tetragonal V$_{5}$CrFe$_{2}$ (No. 139) was studied in DFT-r2SCAN, where its spin wave stiffness equals 4340 meV Å² and its exchange stiffness equals 22 pJ/m.

HoFe2Ge2 (I4/mmm) was studied in DFT-r2SCAN, where its spin wave stiffness equals 484 meV Å² and its exchange stiffness equals 12 pJ/m.